crystal & symmetry & system & functional & remark & result \\
\hline
B-Nb2O5 & C2/c & Ca on Nb's site & DD-RSH-CAM & - & (1-/2-) defect level above the top of the valence band 1.61 eV; (1-/2-) defect level below the bottom of the conduction band 3.35 eV; (2-/3-) defect level above the top of the valence band 2.20 eV; (2-/3-) defect level below the bottom of the conduction band 2.76 eV \\
gas-phase reaction GeMe3(SiH3) → GeMe2(SiH3) + Me & - & - & a collision-limit estimate on ωB97M-V//PBE0-D3(BJ) & not checked against measurements & log10 of the upper limit to the high-pressure-limit rate constant (s⁻¹) at 200 °C -16.6; log10 of the upper limit to the high-pressure-limit rate constant (s⁻¹) at 300 °C -10.4; log10 of the upper limit to the high-pressure-limit rate constant (s⁻¹) at 400 °C -6.1 \\